r²SCAN+rVV10 gives the reaction [C7H17NO2Si]H* + Hf(NMe2)4 → [C7H17NO2Si]Hf(NMe2)3* + HNMe2 (Hf(NMe2)4 = tetrakis(dimethylamido)hafnium) at a full inhibitor layer of (3-aminopropyl)triethoxysilane (bound by APTES + H* → SiC7H18NO2* + C2H6O; 1.7 per nm²) on a-HfO2 slab with 6.7 surface OH per nm² (1.19 nm² supercell) (remark: one patch of a glass that a learned potential made) a Bader charge of the reacting H atom at the transition state of 0.47 e and a Bader charge of the reacting Hf atom at the transition state of 2.47 e.
rev-vdW-DF2//r²SCAN+rVV10 predicts that the reaction CHO2* + H2 → HCOOH + H* at a full inhibitor layer of HCOOH (bound by HCOOH → CHO2* + ½ H2; 5.6 per nm²) on bare TiN(100) slab (1.78 nm² supercell) (remark: r2SCAN+rVV10 missed its lab check on layers' densities and losses; a higher saddle may lie on the way) has an activation energy from the adsorbed state of 1.98 eV and a ΔE_TS (vs. separated reactants) of 1.90 eV.